DFT results

| formula | space group | system | theory | remark | result |
|---|---|---|---|---|---|
| m-hafnium oxide | - | Li_Hf center, spin state with total moment 1 μB for defect charge 0 and 0 μB for defect charge -1 | hybrid DFT (HSE06) | from an extrapolated curve; such values missed their lab check | relaxation energy in charge state 0, from the equilibrium geometry of charge state -1 1.45 eV; S (q = 0, from the q = -1 geometry) 43 |
| tungsten trioxide (WO3) | P2_1/c | B_i center, chemical potentials referenced to the elemental phases | hybrid DFT (HSE06) | a lower state may be missing; not converged with the cell's size; not checked against measurements | formation energy at the VBM for charge state +2 -8.35 eV |
| gaseous Ti(NH2NH)Cl3 | - | - | ωB97X-D3(BJ) | - | dipole moment 5.88 D |
| initially bare TiN(100), then modified (N replaced by O: 8.4 per nm²) | - | recoil ejection of O from the surface, 9.712 eV primary knock-on atom O, 0.18 Å deeper than the outermost atom, 5 O–Ti bonds to the slab, directed along the normal toward vacuum, 0.71 nm² cell, 0 K, one simulation | r2SCAN molecular dynamics | - | local moment μ_O (within atomic spheres, t = 5.03 fs) 0.00 μB; local moment μ_O (within atomic spheres, t = 10.28 fs) 0.00 μB; local moment μ_O (within atomic spheres, t = 15.07 fs) 0.00 μB; local moment μ_O (within atomic spheres, t = 21.73 fs) 0.00 μB; local moment μ_O (within atomic spheres, t = 29.98 fs) 0.81 μB; local moment μ_O (within atomic spheres, t = 38.29 fs) 0.95 μB |